{"formula": "Al-W co-doped m-ZrO2 (P21/c), 12.5 cat% Al and 6.25 cat% W", "case": "stress-free, Zr26Al4W2O64 SQS supercell, one configuration", "xc": "r2SCAN+rVV10", "average first-shell bond length of Al [angstrom]": 1.900}